Calculated properties

Calculations on a neutral silver-on-platinum antisite defect (4-fold site) in AgPt₃Sn₄Sr₂ (P4̄m2) (30-atom simulation cell) with mBEEF yield an electronic DOS in a window of about ±0.4 eV centered on the Fermi energy of 0.417 states/eV per atom.

With r2SCAN, we obtain for Au5SiSb (P4/mmm) (remark: doubtful) an electronic DOS in a window of about ±0.4 eV centered on the Fermi energy of 0.271 states/eV per atom.

With r2SCAN+SOC, we obtain for substitutional lithium on the palladium site (next to 3 In and 9 Pd) in CuInPd₂ (P3m1) (x_Li = 25%) an electronic DOS in a window of about ±0.4 eV centered on the Fermi energy of 0.435 states/eV per atom.

With HSEsol+SOC, we obtain for a neutral Al vacancy (next to 9 Al, 1 Ru and 2 Y) in YRuAl11 (P-1) (26-atom cell) an electronic DOS in a window of about ±0.4 eV centered on the Fermi energy of 0.330 states/eV per atom.

Calculations on a neutral ruthenium vacancy defect in GeLaRu (P4/nmm) (24-atom simulation cell) with rev-vdW-DF2 yield an electronic DOS in a window of about ±0.4 eV centered on the Fermi energy of 0.754 states/eV per atom.

Calculations on substitutional chromium on the titanium site in NiAs-type SeTi (P6₃/mmc) (1/18 substitution) with HSE06 (remark: doubtful: the cells may be in different spin or electronic states, so their differences needn't come from the stated change) yield an electronic DOS in a window of about ±0.4 eV centered on the Fermi energy of 0.335 states/eV per atom.

Calculations on GeNi₃Se₄ (Amm2) with LDA yield an electronic DOS in a window of about ±0.4 eV centered on the Fermi energy of 0.813 states/eV per atom.

With r2SCAN+SOC, we obtain for substitutional lead on the gallium site (next to 3 Pd, 2 Pt and 6 Ti) in Ga₂PdPtTi₂ (P6̄m2) (1/12 substitution) an electronic DOS in a window of about ±0.4 eV centered on the Fermi energy of 0.645 states/eV per atom.

With r2SCAN, we obtain for a neutral lanthanum-on-calcium antisite defect in CaLa₂Mg (P4mm) (32-atom simulation cell) an electronic DOS in a window of about ±0.4 eV centered on the Fermi energy of 1.158 states/eV per atom.

Calculations on substitutional germanium on the gallium site in CGaHf₂ (R3m) (1/7 substitution) with optB88-vdW yield an electronic DOS in a window of about ±0.4 eV centered on the Fermi energy of 0.334 states/eV per atom.

Calculations on S₄SnV (P2/c) with r2SCAN yield an electronic DOS in a window of about ±0.4 eV centered on the Fermi energy of 0.225 states/eV per atom, a DOS spin polarization near EF of 91.26 % and a maximum spin magnetic moment on a single atom of 1.073 μB.

Calculations on AlGa₃Ir₂Mn₄Pt₂Rh₄ (Fmm2) with WC yield an electronic DOS in a window of about ±0.4 eV centered on the Fermi energy of 0.396 states/eV per atom, a DOS spin polarization near EF of 34.78 % and a maximum spin magnetic moment on a single atom of 3.571 μB.

Calculations on B₄FeMn₃ (Pm) with LDA yield an electronic DOS in a window of about ±0.4 eV centered on the Fermi energy of 0.635 states/eV per atom, a DOS spin polarization near EF of -3.97 % and a maximum spin magnetic moment on a single atom of 1.760 μB.

With PBEsol, we obtain for a neutral bismuth vacancy defect in AgBi₂F₈ (C2/m) (33-atom simulation cell) (remark: doubtful: the average over energy may be far from the value at the Fermi level itself, and can even change the other way) an electronic DOS in a window of about ±0.4 eV centered on the Fermi energy of 0.183 states/eV per atom.

Calculations on substitutional zinc on the platinum site (site 1 of 5) in Ag₅Pt₇ (Pmm2) (1/21 substitution) with HSE06 yield an electronic DOS in a window of about ±0.4 eV centered on the Fermi energy of 0.444 states/eV per atom.

Calculations on a neutral titanium vacancy defect (8-fold site) in Ru₂TaTi₃ (P4/mmm) (24-atom simulation cell) with r2SCAN yield an electronic DOS in a window of about ±0.4 eV centered on the Fermi energy of 0.742 states/eV per atom.

With PBEsol, we obtain for Al₅MoTi₂ (P4/mmm) an electronic DOS in a window of about ±0.4 eV centered on the Fermi energy of 0.719 states/eV per atom.

Calculations on a neutral Pt interstitial in LaPtAlO6 (P312) (27-atom cell) with r2SCAN yield an electronic DOS in a window of about ±0.4 eV centered on the Fermi energy of 0.462 states/eV per atom.

With r2SCAN, we obtain for Mo₃S₅Se₅Ta₂ (Cm) an electronic DOS in a window of about ±0.4 eV centered on the Fermi energy of 0.366 states/eV per atom.

Calculations on CuIn₂Pd₉ (P4/mmm) with r2SCAN yield an electronic DOS in a window of about ±0.4 eV centered on the Fermi energy of 0.772 states/eV per atom.

Calculations on a neutral Fr vacancy in Fr2HgF6 (Fm-3m) (36-atom cell) with MS-PBEl (remark: doubtful: the average over energy may be far from the value at the Fermi level itself, and can even change the other way) yield an electronic DOS in a window of about ±0.4 eV centered on the Fermi energy of 0.635 states/eV per atom.

With v2-sregTM, we obtain for substitutional cobalt on the nickel site (next to 12 Ni) in CrNi₃ (P4/mmm) (1/27 substitution) an electronic DOS in a window of about ±0.4 eV centered on the Fermi energy of 1.294 states/eV per atom, a DOS spin polarization near EF of -20.75 % and a maximum spin magnetic moment on a single atom of 1.820 μB.

With optB88-vdW, we obtain for HfSi₂Zr (Amm2) an electronic DOS in a window of about ±0.4 eV centered on the Fermi energy of 0.321 states/eV per atom.

With HSE06, we obtain for Al₅IrTi (P4/mmm) an electronic DOS in a window of about ±0.4 eV centered on the Fermi energy of 0.313 states/eV per atom.